Calculations on the reaction WF6 → WF5* + F* at a full inhibitor layer of acetic acid (bound by AcOH → C2H3O2* + ½ H2; 5.6 per nm²) on bare TiN(100) (1.78 nm² cell) with optB88-vdW//r2SCAN+rVV10 (remark: not checked against measurements; from a constrained structure, not a true saddle; its electronic state is in doubt; other bonds change too; the adsorbed precursor is ionized, so this holds only at about one per cell; the inhibitors move aside, over an unknown barrier) yield an activation barrier relative to the adsorbed state of 0.91 eV.
Calculations on the reaction O-H* + SiMe3(OEt) → O-SiMe3* + EtOH (first ligand exchange) on hydroxylated monoclinic HfO2(-111), with 2.3 terminal OH and 2.3 bridging OH per nm² (1.31 nm² cell) with HSE06-D3(BJ)//r2SCAN+rVV10 (remark: r2SCAN+rVV10 missed its lab check on barriers; a higher saddle may lie on the way; other bonds change too) yield an activation energy from an intermediate of 0.81 eV, an apparent barrier referenced to separated reactants of -0.69 eV, a ΔE‡_rev (referenced to an intermediate) of 0.79 eV and an overall reaction barrier, maximum energy rise from any state to a subsequent state, including product desorption of 1.01 eV.
With HSE06-D3(BJ)//r2SCAN+rVV10, we obtain for the etch step (*NH)2(*O)SiF + HCl(g) → (*NH)(*O)SiClF···*NH2 (HCl adding across the Si-N back bond; NH in place of two of the site's O neighbours) on hydroxylated α-cristobalite SiO₂(101) with 4.9 single silanols per nm² (periodic surface cell, 1.63 nm² in area) (remark: r2SCAN+rVV10 missed its lab check on barriers; the saddle covers only part of the step) an Ea from the adsorbed state of 0.58 eV, an energy of the TS referenced to the separated reactants of 0.19 eV and a backward reaction barrier of 0.24 eV.
With r2SCAN+rVV10, we obtain for the reaction Ge (second layer) + Si (top layer) → Ge (top layer) + Si (second layer) (direct exchange between the top two layers; the two bonded atoms swap places directly, with no adatom or vacancy to help) on Cl/Si(001)-(2×1) with ε∥ = −3.0% (slab model with a 2.22 nm² lateral cell) (remark: not checked against measurements; a structure isn't fully relaxed) an Ea of 3.24 eV, a backward reaction barrier of 2.90 eV and an effective energy barrier (largest climb from any state to any later state on the path) of 3.24 eV.
With rev-vdW-DF2//r2SCAN+rVV10, we obtain for the reaction C6H6N* + H2O → aniline + OH* at a full inhibitor layer of aniline (bound by aniline → C6H6N* + ½ H2; 1.9 per nm²) on bare Ru(0001) (1.57 nm² cell) (remark: r2SCAN+rVV10 missed its lab check on layers' densities and losses) an activation barrier relative to the adsorbed state of 0.05 eV, a transition-state energy referenced to the reactants at infinite separation of -0.77 eV, a reaction energy before product desorption, relative to the separated reactants of -0.86 eV, a reaction energy to the fully separated products, referenced to the separated reactants of 1.84 eV, a ΔE, separated reactants → separated products, annealed surface of 1.71 eV and an energy required to desorb the gaseous product of 2.70 eV.
With HSE06-D3(BJ)//r2SCAN+rVV10, we obtain for the reaction MoO2Cl* → MoO2* + Cl* (further dissociation; following MoO2Cl2 → MoO2Cl* + Cl*; the grafted Mo is bonded to two O of the surface) on clean (10-10) facet of wurtzite-phase ZnO (slab model with a 1.34 nm² lateral cell) (remark: not checked against measurements) an Ea of 0.31 eV and a backward reaction barrier of 0.21 eV.
With RPBE//r2SCAN+rVV10, we obtain for the reaction Mg(C5H5)2(g) → MgC5H5* + C5H5* (dissociative adsorption; MgC5H5 goes to the N atom and C5H5 to the Ga atom) at two top atoms that surface each other across a trough (bare Ga and bare N) on bare GaN(10-10) surface (slab model with a 1.32 nm² lateral cell) (remark: r2SCAN+rVV10 missed its lab check on barriers; a higher saddle may lie on the way; a lower path may exist; crowded by its periodic images; the saddle covers only a later part of the step) a forward barrier from the beginning of the reaction path of 0.42 eV, an apparent barrier referenced to separated reactants of -0.38 eV and a backward reaction barrier of 0.04 eV.
Calculations on the ligand transfer F* + Al(CH3)3 → CH3* + AlF(CH3)2, which hands CH3 to a top Al atom (originally bonded to 2 O and 2 F) on fluorinated (0001)-oriented alpha-phase Al₂O₃, fluorine areal density 10.2×10¹⁴ cm⁻² (periodic surface cell, 1.37 nm² in area) with ωB97M-V//r2SCAN+rVV10 (remark: r2SCAN+rVV10 missed its lab check on barriers; a higher saddle may lie on the way; the saddle may be that of another motion; the starting site has a lower form) yield an Ea from the adsorbed state of 0.13 eV, an energy of the TS referenced to the separated reactants of -1.32 eV, a reverse barrier from the adsorbed products of 0.32 eV and an overall activation energy with desorption included, taken as the largest climb from any state to a later one of 1.16 eV.